Within transition-state theory on rev-vdW-DF2//r2SCAN+rVV10 (no better than guessing on published processes), the initial uptake of SiCl4 with no inhibitor on bare Si(100), with buckled dimers (p(2×2)) versus methylated amorphous SiO2 (a model of SiOCH), with 2.8 Si-CH3 and 1.4 OH per nm² (precursor at 10 Pa) (remark: this method missed its lab check on sticking probabilities; first steps on ideal surfaces, not a film's selectivity; one patch of a glass that a learned potential made; the limits are for a further step that takes 1 s or no time; the slab may have a lower form; this approach missed its lab check on selectivity; uptake on bare Si may be too low) is found to have a decadic logarithm of the rate of uptake on adsorbate-free Si normalised to that on SiOCH (lower bound, 600 °C) of 3.5 and an upper bound on log10 of the ratio of the uptake rate on bare Si to that on SiOCH at 600 °C of 4.9.